{"formula": "MnNi2Zn", "sg": "Pmmm", "xc": "PBE", "volume per atom [Å3/atom]": 12}
{"formula": "Al4PAs2Sb", "sg": "Cm", "case": "on the lattice of Ga4PAs2Sb", "xc": "PET-MAD-S 1.6+D3(BJ) (machine-learned potential)", "remark": "without LO-TO splitting", "highest phonon wavenumber at q = 0 (without LO–TO splitting) [1/cm]": 421}
{"formula": "FeNi2TeO6", "sg": "R3", "case": "biaxially strained by -2% in the (0001) plane", "xc": "PBE", "remark": "not the ground state; doubtful: the run may have ended in a false, metastable or unconverged electronic or spin state", "net spin moment [μB/atom]": 0.5}
{"formula": "In2Ga3As5", "sg": "R3m", "case": "+2% equibiaxial strain in (0001), other strain components zero", "xc": "PBE", "mean nearest-neighbour distance [Å]": 2.559, "shortest In–neighbor distance in the first coordination shell [Å]": 2.650, "longest center-to-vertex distance in the In coordination polyhedron [Å]": 2.693}
{"formula": "TaSi2C3", "sg": "P3m1", "xc": "rev-vdW-DF2", "calculated density [g cm⁻³]": 6.729, "mean nearest-neighbour distance [Å]": 1.869, "cell length a [Å]": 2.865, "length of lattice vector c [Å]": 9.481, "average distance from the Ta site to its first coordination shell [Å]": 2.203}
{"formula": "Ti2Pt2GeSi", "sg": "Pmn21", "case": "-1% [010] uniaxial strain", "xc": "r²SCAN", "elastic strain energy [meV atom⁻¹]": 1.068, "uniaxial stress σ (positive in tension) [GPa]": -2.042}
{"formula": "TiSeS", "sg": "P-3m1", "case": "+1.6% [11-20] uniaxial strain", "xc": "GFN1-xTB (tight binding)", "remark": "doubtful: it relaxed to a cell whose proportions differ from the given one's by over 8%", "volume per atom [Å3/atom]": 18}
{"formula": "Zn2SeTe", "sg": "P3m1", "case": "biaxially strained by +1% in the (0001) plane", "xc": "PBEsol+D3", "elastic strain energy [meV atom⁻¹]": 1.701, "avg. in-plane stress (+ = tension) [GPa]": 1.038}